DFT results

Crystal & Symmetry & System & Method & Remark & Isotropic hyperfine parameter a(⁶⁹Ga) [MHz] & Ga-69 dipolar hyperfine constant A_dip (A∥ = A_iso + 2A_dip) [MHz] \\
\hline
InGaZnO4 & P2/m & vacancy on the In sublattice (VIn), Ga and Zn ordered in rows, charge -1, spin 1, on the In site with 6 O at a mean 2.19 Å, about C2h symmetry, nucleus: Ga with 5 O at 1.87 to 2.17 Å, 3.7 Å from the atom with the most spin, mean of 4 alike & HSE06 & this charge is never the stable one; the isotropic part lacks core polarization & -1.46 & 0.20 \\